DFT results

Task: estimate the BEEF-vdW result for V$_{\mathrm{Y}}^{0}$ in Y$_{4}$Si$_{3}$ (No. 220) (28-atom cell).
Answer: density of states within about 0.4 eV of the Fermi level 0.552 states/eV per atom